At the rev-vdW-DF2 level, an ordered monolayer of the carboxylic acid C11H5F17O2 (R-COOH → RCOO* + H*, R = 1H,1H,2H,2H-perfluorodecyl, H* on a surface anion) on unmodified ZrO2(001) in the monoclinic phase (packing density 3.73 molecules/nm², 1 per supercell) (remark: this kind of calculation missed its lab check; such changes were mostly too negative; the surface may rebuild to a lower form; includes a rearrangement of the surface) shows a work function shift relative to the uncoated surface, from the vacuum potential step in the absence of band bending of 0.28 eV.
At the r²SCAN+rVV10 on rev-vdW-DF2 geometries level, an ordered monolayer of the phosphonic acid C6H2F5O3P (R-PO(OH)2 → RPO3H* + ½ H2, R = pentafluorophenyl) on unmodified NiAl (110) surface (packing density 4.33 molecules/nm², 2 per supercell) (remark: this kind of calculation missed its lab check; such changes were mostly too negative) shows a work-function modification Δϕ due to the coating of -0.59 eV.
At the r²SCAN+rVV10 on rev-vdW-DF2 geometries level, an ordered monolayer of the sulfonic acid C6H6O3S (R-SO3H → RSO3* + H*, R = phenyl, H* on a surface anion) on unmodified GaN (10-10) surface (packing density 4.06 molecules/nm², 2 per supercell) (remark: this kind of calculation missed its lab check; such changes were mostly too negative) shows a work function shift relative to the uncoated surface, from the vacuum potential step in the absence of band bending of -1.16 eV.
At the optB88-vdW on rev-vdW-DF2 geometries level, an ordered monolayer of the thiol C7H8S (R-SH → RS* + ½ H2, R = benzyl) on pristine Al(111) (packing density 3.63 molecules/nm², 1 per supercell) (remark: this kind of calculation missed its lab check; such changes were mostly too negative; noisy by about 0.05 eV; a thicker slab binds a little more weakly) shows a work-function modification Δϕ due to the coating of -0.66 eV.
At the rev-vdW-DF2 level, an ordered monolayer of the alcohol C10H5F17O (R-OH → RO* + ½ H2, R = 1H,1H,2H,2H-perfluorodecyl) on pristine Rh(111) (packing density 2.3 molecules/nm², 1 per supercell) (remark: this kind of calculation missed its lab check; such changes were mostly too negative) shows a work-function modification Δϕ due to the coating of -0.07 eV.
According to optB88-vdW on rev-vdW-DF2 geometries, an ordered monolayer of the carboxylic acid C5H10O2 (R-COOH → RCOO* + ½ H2, R = butyl) on bare CoSi2(111), ending in a Si-Co-Si trilayer (5.47 molecules per nm², 2 per cell) (remark: this kind of calculation missed its lab check; such changes were mostly too negative; noisy by about 0.05 eV; includes a rearrangement of the surface) has a work-function modification Δϕ due to the coating of -2.98 eV.
At the BEEF-vdW on rev-vdW-DF2 geometries level, an ordered monolayer of the phosphonic acid C11H26NO3P (R-PO(OH)2 → RPO3H* + H*, R = 11-aminoundecyl, H* on a surface anion) on unmodified WO3(001) in the monoclinic phase (packing density 3.69 molecules/nm², 2 per supercell) (remark: this kind of calculation missed its lab check; such changes were mostly too negative; protons moved, so the layer isn't quite the equation's product) shows a work function shift relative to the uncoated surface, from the vacuum potential step in the absence of band bending of -1.72 eV.
At the BEEF-vdW on rev-vdW-DF2 geometries level, an ordered monolayer of the carboxylic acid C12H24O3 (R-COOH → RCOO* + H*, R = 11-hydroxyundecyl, H* on a surface anion) on bare wurtzite ZnO(10-10) (packing density 3.98 molecules/nm², 2 per supercell) (remark: this kind of calculation missed its lab check; such changes were mostly too negative) shows a work function shift relative to the uncoated surface, from the vacuum potential step in the absence of band bending of -1.12 eV.